Simulation summary

* nickel monogermanide (NiGe) (space group P213, cubic), on the lattice of NiSi: HSE12s lowest zone-centre optic mode frequency (negative when imaginary) 107.0 cm-1